| crystal | symmetry | system | method | N(E) within ~0.4 eV of EF [states/eV per atom] |
|---|---|---|---|---|
| PtPdCo6Si8 | R3, #146 | - | r²SCAN+rVV10 | 0.339 |
| Hf8N5 | P-4m2 | - | rev-vdW-DF2 | 0.455 |
| InBi (indium bismuthide) | P4/nmm, #129 | Sn atom occupying a Bi lattice site, 25% Sn | PBE+SOC | 0.449 |
| MoTe2 (molybdenum ditelluride) | P21/m, #11 | Bi atom occupying a Te lattice site (site 2 of 4), 12.5% Bi | r²SCAN+D3(BJ) | 0.378 |